Calculated properties

| Compound | Space group | Method | Result | lab value |
|---|---|---|---|---|
| Cd5SeTe4 | R3m | bond-order (force field) | VRH shear modulus G 16.80 GPa; E_VRH 44.11 GPa; single-crystal elastic constant C11 64.01 GPa; single-crystal elastic constant C12 28.72 GPa; single-crystal elastic constant C13 25.39 GPa; single-crystal elastic constant C33 66.90 GPa | - |
| InGa5P3As3 | Cm | GFN1-xTB (tight binding) | VRH shear modulus G 33.08 GPa; E_VRH 84.94 GPa; ω_max(Γ) of the simulation cell 334.1 cm^-1; In2PAs–Ga2PAs mixing energy (Cm endmembers as reference) -92.67 meV atom⁻¹; Poisson's ratio (Voigt–Reuss–Hill average) 0.284; empirically predicted hardness H_V 4.995 GPa | - |
| YScInGaN4 | P2/m | DFT-LDA | VRH shear modulus G 82.53 GPa; E_VRH 217.7 GPa; ω_max(Γ) of the simulation cell 660.4 cm^-1; Poisson's ratio (Voigt–Reuss–Hill average) 0.319; longitudinal wave velocity of the polycrystalline aggregate 6.838 km/s; transverse wave speed c_T in a polycrystalline solid 3.526 km/s | - |
| Cd2HgS2Se | P3m1 | PET-OMat-S (machine-learned potential) | VRH shear modulus G 15.99 GPa; E_VRH 43.24 GPa; single-crystal elastic constant C11 75.35 GPa; single-crystal elastic constant C12 37.60 GPa; single-crystal elastic constant C13 32.73 GPa; single-crystal elastic constant C33 81.40 GPa | - |
| scandium aluminate | R3c | MACE-MPA-0+D3(BJ) (machine-learned potential) | VRH shear modulus G 105.2 GPa; E_VRH 264.9 GPa; single-crystal elastic constant C11 378.5 GPa; single-crystal elastic constant C12 166.2 GPa; single-crystal elastic constant C13 95.05 GPa; single-crystal elastic constant C33 243.7 GPa | ScAlO3 (perovskite, Pnma): shear modulus = 140 GPa (isotropic aggregate) |
| Ga4As3N | P-43m | PET-OMAD-S (machine-learned potential) | VRH shear modulus G 45.58 GPa; E_VRH 115.4 GPa; GaAs–GaN mixing energy (F-43m endmembers as reference) 176.3 meV atom⁻¹ | - |
| barium strontium hafnium oxide (BaSrHf2O6) | Cmmm | SevenNet-0+D3(BJ) (machine-learned potential) | VRH shear modulus G 99.04 GPa; E_VRH 248.3 GPa; ω_max(Γ) of the simulation cell 793.1 cm^-1; Poisson's ratio (Voigt–Reuss–Hill average) 0.253; longitudinal wave velocity of the polycrystalline aggregate 6.158 km/s; transverse wave speed c_T in a polycrystalline solid 3.539 km/s | - |
| GaAl2PAs2 | Cm | GFN1-xTB (tight binding) | VRH shear modulus G 32.37 GPa; E_VRH 83.36 GPa; Poisson's ratio (Voigt–Reuss–Hill average) 0.288; empirically predicted hardness H_V 4.888 GPa | - |